Within BEEF-vdW on rev-vdW-DF2 geometries, an ordered monolayer of the sulfonic acid C12H26O3S (R-SO3H → RSO3* + H*, R = dodecyl, H* on a surface anion) on bare RuO2(110) surface (surface density 5.1 molecules per nm², 2 in each cell) (remark: not checked against measurements; r2SCAN+rVV10's magnetism here may be an artefact) is found to have a substrate work function before coating of 5.78 eV.
Within BEEF-vdW on rev-vdW-DF2 geometries, an ordered monolayer of the carboxylic acid C13H10O2 (R-COOH → RCOO* + ½ H2, R = biphenyl-4-yl) on bare Ta(110) (4.35 molecules per nm², 2 per cell) (remark: not checked against measurements) is found to have a substrate work function before coating of 5.00 eV.
An ordered monolayer of the phosphonic acid C7H9O3P (R-PO(OH)2 → RPO3H* + ½ H2, R = benzyl) on bare Co(0001) (4.76 molecules per nm², 2 per cell) was studied in optB88-vdW on rev-vdW-DF2 geometries (remark: not checked against measurements; noisy by about 0.05 eV), where its substrate work function before coating equals 5.23 eV.
Within optB88-vdW on rev-vdW-DF2 geometries, an ordered monolayer of the phosphonic acid C4H11O3P (R-PO(OH)2 → RPO3H* + ½ H2, R = butyl) on bare ZrN(100) (3.18 molecules per nm², 1 per cell) (remark: not checked against measurements; noisy by about 0.05 eV) is found to have a substrate work function before coating of 2.70 eV.
Within r²SCAN+rVV10 on rev-vdW-DF2 geometries, an ordered monolayer of the thiol C11H24S (R-SH → RS* + ½ H2, R = undecyl) on adsorbate-free Al(111) surface (surface density 4.15 molecules per nm², 2 in each cell) (remark: not checked against measurements) is found to have a substrate work function before coating of 4.15 eV.
Within optB88-vdW on rev-vdW-DF2 geometries, an ordered monolayer of the thiol C12H10S (R-SH → RS* + ½ H2, R = biphenyl-4-yl) on adsorbate-free Ni(111) surface (surface density 3.85 molecules per nm², 2 in each cell) (remark: not checked against measurements; noisy by about 0.05 eV) is found to have a substrate work function before coating of 5.39 eV.
An ordered monolayer of the carboxylic acid C19H38O2 (R-COOH → RCOO* + ½ H2, R = octadecyl) on bare (001) facet of the β polymorph of Mo2N (surface density 3.69 molecules per nm², 2 in each cell) was studied in BEEF-vdW on rev-vdW-DF2 geometries (remark: not checked against measurements; r2SCAN+rVV10's magnetism here may be an artefact), where its substrate work function before coating equals 4.06 eV.
An ordered monolayer of the amine C12H27N (R-NH2 → RNH2*, R = dodecyl) on adsorbate-free Ir(111) surface (surface density 4.49 molecules per nm², 2 in each cell) was studied in r²SCAN+rVV10 on rev-vdW-DF2 geometries (remark: not checked against measurements), where its substrate work function before coating equals 5.64 eV.
An ordered monolayer of the phosphonic acid C4H11O3P (R-PO(OH)2 → RPO3H* + ½ H2, R = butyl) on adsorbate-free Ti(0001) surface (surface density 3.85 molecules per nm², 2 in each cell) was studied in r²SCAN+rVV10 on rev-vdW-DF2 geometries (remark: not checked against measurements; r2SCAN+rVV10's magnetism here may be an artefact), where its substrate work function before coating equals 4.62 eV.
Within BEEF-vdW on rev-vdW-DF2 geometries, an ordered monolayer of the amine C6H7N (R-NH2 → RNH2*, R = phenyl) on bare Pt(111) (4.28 molecules per nm², 2 per cell) (remark: not checked against measurements) is found to have a substrate work function before coating of 5.92 eV.
An ordered monolayer of the carboxylic acid C12H24O3 (R-COOH → RCOO* + ½ H2, R = 11-hydroxyundecyl) on adsorbate-free Rh(111) surface (surface density 4.6 molecules per nm², 2 in each cell) was studied in optB88-vdW on rev-vdW-DF2 geometries (remark: not checked against measurements; noisy by about 0.05 eV), where its substrate work function before coating equals 5.47 eV.
An ordered monolayer of the phosphonic acid C6H2F5O3P (R-PO(OH)2 → RPO3H* + ½ H2, R = pentafluorophenyl) on adsorbate-free Mo(110) surface (surface density 3.58 molecules per nm², 2 in each cell) was studied in optB88-vdW on rev-vdW-DF2 geometries (remark: not checked against measurements; noisy by about 0.05 eV), where its substrate work function before coating equals 4.84 eV.